First-principles data

PBE predicts that the orthorhombic ordered PtGe0.5Si0.5 (100) surface [Pmn21, no. 31] (t_film = 3.7 Å) has a WF of 4.8 eV. PBEsol gives the A15 tantalum (001) surface (t_film = 8.5 Å) a WF of 3.8 eV. When Ta (Im-3m) is measured, the work function is 4.15 eV (single crystal, (001) face).